First-principles data

With DD-PBE0 on HSE06 geometries, we obtain for Scᵢ in Si (charge +2, spin 1/2, about C3v symmetry, nucleus: Si with 4 Si at 2.36 Å, 4.53 Å from the atom with the most spin, mean of 3 alike) (remark: the isotropic part lacks core polarization) an isotropic part of the ²⁹Si hyperfine tensor of -21.1 MHz and an anisotropic ²⁹Si hyperfine constant b (A∥ = a + 2b) of -0.42 MHz.
Calculations on a P_C-Hᵢ pair in 4H-SiC [P6₃mc, no. 186] (4H polytype, charge +1, spin 1/2, on the hexagonal site of C, about Cs symmetry, nucleus: Si with 3 C at 1.85 Å and 1 P at 2.15 Å, 2.48 Å from the atom with the most spin, mean of 2 alike) with PBEsol on HSE06 geometries (remark: this charge is never the stable one; the isotropic part lacks core polarization) yield an isotropic part of the ²⁹Si hyperfine tensor of -23.8 MHz and an anisotropic ²⁹Si hyperfine constant b (A∥ = a + 2b) of -2.72 MHz.